First-principles data

Ir in Fm-3m, free-standing 0.43 nm diameter [100] nanowire, 4 atoms per repeat / PBEsol on rescaled r2SCAN geometries / Fermi-level DOS per atom: 2.10 states/(eV atom)
SiF on W(110), lateral cell area: 1.14 nm² / RPBE//rev-vdW-DF2 / integral formation energy per adsorbate at 0.9 nm⁻² coverage, vs. HF(g), SiH4(g) and H2(g): -2.41 eV / integral formation energy per adsorbate at 2.6 nm⁻² coverage, vs. HF(g), SiH4(g) and H2(g): -2.43 eV / integral formation energy per adsorbate at 5.3 nm⁻² coverage, vs. HF(g), SiH4(g) and H2(g): -2.35 eV / integral formation energy per adsorbate at 7.9 nm⁻² coverage, vs. HF(g), SiH4(g) and H2(g): -2.24 eV / integral formation energy per adsorbate at 8.8 nm⁻² coverage, vs. HF(g), SiH4(g) and H2(g): -2.16 eV / integral formation energy per adsorbate at 10.5 nm⁻² coverage, vs. HF(g), SiH4(g) and H2(g): -2.03 eV